Task: estimate the r2SCAN meta-GGA result for Fe6BP [C2, monoclinic].
Answer: E_form -0.20 eV atom⁻¹

Q: What does r2SCAN meta-GGA give for La3AlO6 [R-3, rhombohedral]?
A: The E_form is -3.48 eV atom⁻¹.